Calculated properties

Task: estimate the r2SCAN+SOC result for NbRuMo in P3m1.
Answer: near-Fermi-level density of states (DOS, window half-width ≈ 0.2 eV) 1.189 states/eV per atom and average vF 3.849 10⁵ m/s

Task: estimate the HSE12s result for Co3Ag2Ru3 in P3m1 (on the lattice of Co3Ag2Cu3).
Answer: near-Fermi-level density of states (DOS, window half-width ≈ 0.2 eV) 0.432 states/eV per atom, DOS spin polarization near EF -31.55 % and maximum local spin moment 2.530 μB

Q: What does AM05 give for LaPd2Al in P6_3/mmc?
A: The near-Fermi-level density of states (DOS, window half-width ≈ 0.2 eV) is 0.530 states/eV per atom.

Task: estimate the DFT (r2SCAN) result for Ta3W2Ru in P3m1.
Answer: near-Fermi-level density of states (DOS, window half-width ≈ 0.2 eV) 0.457 states/eV per atom, free-carrier plasma energy averaged over all directions 5.294 eV, ħω_p,ab 5.430 eV, Drude plasma frequency for light polarized along c 5.010 eV, mean ρ0 × λ over crystal directions 12.05 10⁻¹⁶ Ω m² and in-plane ρ0 × λ (⊥ c) 11.67 10⁻¹⁶ Ω m²

Q: What does r2SCAN+SOC give for MoIrSi in Imma (on the lattice of MoIrAl)?
A: The near-Fermi-level density of states (DOS, window half-width ≈ 0.2 eV) is 0.542 states/eV per atom.

Task: estimate the rSCAN result for PbMgBiH in P4/nmm (on the lattice of BaMgBiH).
Answer: near-Fermi-level density of states (DOS, window half-width ≈ 0.2 eV) 0.109 states/eV per atom

Q: What does HISS+SOC give for BaMg2AgAl in I4mm?
A: The near-Fermi-level density of states (DOS, window half-width ≈ 0.2 eV) is 0.460 states/eV per atom.

Task: estimate the DFT (PBEsol) result for Tl3RbS2 in P-4m2 (at 0.5 GPa).
Answer: near-Fermi-level density of states (DOS, window half-width ≈ 0.2 eV) 0.043 states/eV per atom

Q: What does BEEF-vdW give for CdWN2 in P6_3mc?
A: The near-Fermi-level density of states (DOS, window half-width ≈ 0.2 eV) is 0.193 states/eV per atom.

Q: What does DFT (r2SCAN) give for NbW4Mo in C2/m (+3% uniaxial strain along [010])?
A: The near-Fermi-level density of states (DOS, window half-width ≈ 0.2 eV) is 0.372 states/eV per atom, the energy relative to the unstrained structure is 14.48 meV atom⁻¹ and the σ_uniaxial (tensile > 0) is 9.411 GPa.

Q: What does DFT (PBEsol) give for alpha-Sr2VO4 (+2.4% biaxial strain in the (100) plane, other dimensions held)?
A: The near-Fermi-level density of states (DOS, window half-width ≈ 0.2 eV) is 0.347 states/eV per atom, the DOS spin polarization near EF is 83.49 %, the maximum local spin moment is 0.641 μB, the energy relative to the unstrained structure is 14.72 meV atom⁻¹ and the mean in-plane normal stress in the tension-positive convention is 7.109 GPa.

Q: What does HSE03 give for NbIrCuPt in Pmmm?
A: The near-Fermi-level density of states (DOS, window half-width ≈ 0.2 eV) is 0.711 states/eV per atom and the average vF is 3.792 10⁵ m/s.

Q: What does OFR2 give for NbIr3 in Pm-3m (+3% uniaxial strain along [111], other dimensions held)?
A: The near-Fermi-level density of states (DOS, window half-width ≈ 0.2 eV) is 0.402 states/eV per atom, the average vF is 5.998 10⁵ m/s, the energy relative to the unstrained structure is 25.88 meV atom⁻¹ and the σ_uniaxial (tensile > 0) is 18.41 GPa.

Q: What does optB86b-vdW give for Pb2HgSnS4 in Pmm2?
A: The near-Fermi-level density of states (DOS, window half-width ≈ 0.2 eV) is 0.128 states/eV per atom.

Task: estimate the LAK result for AuNi2In in I-4m2.
Answer: near-Fermi-level density of states (DOS, window half-width ≈ 0.2 eV) 0.560 states/eV per atom and average vF 4.929 10⁵ m/s

Q: What does DFT (PBEsol) give for NbMoSi4 in C2/m?
A: The near-Fermi-level density of states (DOS, window half-width ≈ 0.2 eV) is 0.281 states/eV per atom, the Hill-averaged shear modulus GH is 155.7 GPa, the isotropic Young's modulus in the Voigt–Reuss–Hill (VRH) scheme is 370.7 GPa, the Voigt-Reuss-Hill Poisson ratio ν_VRH is 0.191, the longitudinal sound velocity vl (polycrystalline) is 8.229 km/s and the S-wave velocity of the polycrystalline material is 5.088 km/s.

Q: What does MS-PBEl give for CaRh3InGe in P-6m2 (remark: doubtful)?
A: The near-Fermi-level density of states (DOS, window half-width ≈ 0.2 eV) is 0.650 states/eV per atom.

Task: estimate the hybrid DFT (HSE06) result for LaEuPo2 in P4/mmm (+0.75% shear strain between [001] and [100]).
Answer: near-Fermi-level density of states (DOS, window half-width ≈ 0.2 eV) 0.335 states/eV per atom, DOS spin polarization near EF 2.93 %, maximum local spin moment 6.996 μB, energy relative to the unstrained structure 0.085 meV atom⁻¹ and shear stress σs 0.098 GPa

Task: estimate the DFT-LDA result for HfIrAuSn in I-4m2.
Answer: near-Fermi-level density of states (DOS, window half-width ≈ 0.2 eV) 0.390 states/eV per atom and average vF 3.043 10⁵ m/s

Q: What does hybrid DFT (HSE06) give for CaCdGe in P4/nmm?
A: The near-Fermi-level density of states (DOS, window half-width ≈ 0.2 eV) is 0.136 states/eV per atom, the Hill-averaged shear modulus GH is 31.81 GPa, the isotropic Young's modulus in the Voigt–Reuss–Hill (VRH) scheme is 79.11 GPa, the single-crystal elastic constant C11 is 101.4 GPa, the single-crystal elastic constant C12 is 20.67 GPa and the single-crystal elastic constant C13 is 30.33 GPa.

Q: What does DFT-LDA give for ZrIrCoAl in F-43m?
A: The near-Fermi-level density of states (DOS, window half-width ≈ 0.2 eV) is 0.667 states/eV per atom, the average vF is 3.068 10⁵ m/s and the DOS spin polarization near EF is -10.41 %.

Q: What does DFT (r2SCAN) give for WN in P6_3/mmc?
A: The near-Fermi-level density of states (DOS, window half-width ≈ 0.2 eV) is 0.386 states/eV per atom, the average vF is 8.259 10⁵ m/s, the free-carrier plasma energy averaged over all directions is 8.759 eV, the ħω_p,ab is 9.562 eV, the Drude plasma frequency for light polarized along c is 6.875 eV and the mean ρ0 × λ over crystal directions is 5.852 10⁻¹⁶ Ω m².

Q: What does DFT-LDA give for WO2 in Fm-3m?
A: The near-Fermi-level density of states (DOS, window half-width ≈ 0.2 eV) is 1.357 states/eV per atom and the average vF is 2.179 10⁵ m/s.

Task: estimate the hybrid DFT (HSE06) result for TiNbMoRu in F-43m.
Answer: near-Fermi-level density of states (DOS, window half-width ≈ 0.2 eV) 0.674 states/eV per atom, average vF 4.570 10⁵ m/s, Hill-averaged shear modulus GH 102.8 GPa, isotropic Young's modulus in the Voigt–Reuss–Hill (VRH) scheme 269.1 GPa, single-crystal elastic constant C11 438.9 GPa and single-crystal elastic constant C12 131.5 GPa